Simulation summary

Task: estimate the PBEsol result for monoclinic Ge3N8Si2Sn [Pm] (under uniaxial strain of +1.6% in the [100] direction).
Answer: electron band mass 0.31 m_0

Task: estimate the PBEsol result for orthorhombic AlBN2 [Pmc21] (under uniaxial strain of +3% in the [100] direction) (remark: doubtful).
Answer: electron band mass 0.54 m_0

Q: What does PBEsol give for tetragonal AgBrSeSr [P4/nmm]?
A: The electron band mass is 0.17 m_0.

Q: What does PBEsol give for NaLaZr2O6 [I-42m] (remark: doubtful)?
A: The electron band mass is 1.37 m_0.

Q: What does revPBE give for alpha-GeTe [R3m] (+0.75% biaxial strain in the (0001) plane)?
A: The electron band mass is 0.26 m_0.

Task: estimate the r2SCAN result for trigonal O4SiTi [P-3m1].
Answer: electron band mass 1.29 m_0

Task: estimate the PBEsol result for tetragonal Cs2I6PbSn [P4/m].
Answer: electron band mass 0.13 m_0

Task: estimate the r2SCAN+rVV10 result for cubic Hf3O8Ti [Pm-3m].
Answer: electron band mass 1.72 m_0

Q: What does PBE give for hexagonal TeZn [P63mc]?
A: The electron band mass is 0.08 m_0.
In the lab, TeZn (phase not stated) shows an electron mass of 0.122 m_e (3.5 K, cyclotron resonance).

Q: What does TPSS give for monoclinic AlIMgSe2 [P2/m]?
A: The electron band mass is 0.18 m_0.

Task: estimate the PBE result for B1 MgS (remark: doubtful: the result may have an error that comes from the set-up or the analysis).
Answer: electron band mass 0.35 m_0

Task: estimate the PBE result for tetragonal AsNbO5 [P4/nmm] (under uniaxial strain of -1% in the [110] direction).
Answer: electron band mass 0.50 m_0

Task: estimate the PBEsol result for Sn2WSiO8 [R3m].
Answer: electron band mass 0.67 m_0

Q: What does PBEsol give for hexagonal SZn [P63mc] ((0001) in-plane biaxial strain of -2%)?
A: The electron band mass is 0.17 m_0.
In experiments on unstrained SZn (phase not stated), the electron mass is 0.28 m_e (300 K).

Q: What does PBEsol give for beta-Li3O4P (under uniaxial strain of +0.8% in the [001] direction)?
A: The electron band mass is 0.61 m_0.

Q: What does PBE give for monoclinic Cd6Mg2S3Se5 [Cm]?
A: The electron band mass is 0.11 m_0.